{"compound": "gaseous PbF3⁻", "system": "singlet, anion of: lead trifluoride", "method": "ωB97X-D3(BJ)", "Pb-F distance (center to ligand) [Å]": 2.119, "F-Pb-F angle [degrees]": 97}